Simulation summary

Ca4PdN2 (Cmcm, orthorhombic) by r²SCAN shifted to the HSE06 gap => RI at 589 nm (along a) 1.99, RI at 589 nm (along b) 3.32, refractive index n in the crystallographic c direction at λ = 589 nm 4.08
ferrobustamite (Ca5FeSi6O18) by r²SCAN+U => 3d orbital population per Fe atom (occupied states) 6.2, occupied Fe 3d band center relative to the valence band maximum -3.17 eV, 3p orbital population per Si atom (occupied states) 0.9, occupied Si 3p band center relative to the valence band maximum -5.89 eV, 2p orbital population per O atom (occupied states) 5.2, occupied O 2p band center relative to the valence band maximum -4.13 eV
Tl3ScS3 (P21/m, monoclinic) by hybrid DFT (HSE06) => calculated electronic band gap 1.17 eV
La2PdPtSn4 (Pm, monoclinic) by DFT (r2SCAN) => elastic tensor component C44 41.9 GPa, elastic tensor component C55 34.8 GPa, elastic tensor component C66 37.0 GPa, elastic tensor component C15 -4.7 GPa, elastic tensor component C25 3.8 GPa, elastic tensor component C35 -7.0 GPa
CaPtIn4 (Cmcm, orthorhombic) by DFT (r2SCAN) => bandwidth of hyperbolic dispersion 0.00 eV, avg. Im ε_inter for λ from 800 to 2500 nm 40
RaTeF (C2/m, monoclinic) by r²SCAN+rVV10 => average partial charge on radium by Bader partitioning 1.60 e, average partial charge on tellurium by Bader partitioning -0.72 e, average partial charge on fluorine by Bader partitioning -0.88 e
InCrCl2F (P4/mmm, tetragonal) by r²SCAN+U => minimum chromium–fluorine bond distance d_min 1.96 Å, minimum chromium–chlorine bond distance d_min 2.61 Å, minimum indium–chlorine bond distance d_min 3.26 Å
Ti3AlC4 (Pm-3m, cubic) by DFT (r2SCAN) => ε2^inter(3 eV) 11, ε2^inter(5 eV) 9.5